Calculated properties

amorphous Al2O3 surface bearing 7.2 OH groups per nm², reaction [CHO2]* + MoO2Cl2 → Cl* + [CHO2]MoO2Cl* at a full inhibitor layer of HCOOH (bound by HCOOH + OH* → CHO2* + H2O; 4.5 per nm²), less one molecule per cell,, at a gas pressure of 10 Pa, in a 1.11 nm² simulation cell; transition-state theory on optB88-vdW//r2SCAN+rVV10 (remark: not checked against measurements; one patch of a glass that a learned potential made; other bonds change too; the product can fall back, so it assumes a further step that takes 1 s; the slab has a lower form; with estimated vibrations); log10 of the site-normalized net reaction rate in s⁻¹ at 250 °C, with competing channels neglected: -10.0; log10 of the site-normalized net reaction rate in s⁻¹ at 400 °C, with competing channels neglected: -10.8; log10 of the site-normalized net reaction rate in s⁻¹ at 550 °C, with competing channels neglected: -11.2
Ru(0001) (clean surface), reaction RuO4 → RuO3* + O* at a full inhibitor layer of HCOOH (bound by HCOOH → CHO2* + ½ H2; 7.6 per nm²), less one molecule per cell,, at a gas pressure of 10 Pa, in a 1.57 nm² simulation cell; transition-state theory on rev-vdW-DF2//r2SCAN+rVV10 (remark: not checked against measurements; its electronic state is in doubt; the inhibitors move aside, over an unknown barrier; the product can fall back, so it assumes a further step that takes 1 s; with estimated vibrations); log10 of the site-normalized net reaction rate in s⁻¹ at 150 °C, with competing channels neglected: -5.4; log10 of the site-normalized net reaction rate in s⁻¹ at 250 °C, with competing channels neglected: -4.3; log10 of the site-normalized net reaction rate in s⁻¹ at 350 °C, with competing channels neglected: -3.5